## VRh (P2/m)
LDA (VWN) results
density of states within about 0.2 eV of the Fermi energy: 0.753 states/eV per atom

## CsK$_3$H$_4$ (I4/mmm), at 4.5 gigapascals
CHGNet 0.3.0 (machine-learned potential) results
volume per atom: 20.5 Å³ per atom

## BaAs (P-6m2)
DFT (PBEsol) results
remark: without LO-TO splitting
highest optical phonon frequency at Γ: 189 cm^-1

## ZnCd$_3$SSe$_2$Te (Amm2)
PET-OMat-S+D3(BJ) (machine-learned potential) results
heat of formation: -0.49 eV per atom

## Zn$_3$CdTe$_4$ (Amm2)
DFT (PBEsol) results
remark: doubtful
mean clamped-ion dielectric constant: 8.356
directionally averaged long-wavelength refractive index: 2.891

## PtSe$_2$I$_6$ (P$\bar{1}$), in the PtSe$_2$Br$_6$ lattice
PET-OMat-S+D3(BJ) (machine-learned potential) results
remark: without LO-TO splitting
highest optical phonon frequency at Γ: 228 cm^-1

## BaGeF$_6$ (R$\bar{3}$m)
DFT (PBEsol) results
remark: without LO-TO splitting
highest optical phonon frequency at Γ: 600 cm^-1

## Ti$_2$ZnIn (P4/mmm)
PET-MAD-S 1.6 (machine-learned potential) results
remark: without LO-TO splitting
highest optical phonon frequency at Γ: 282 cm^-1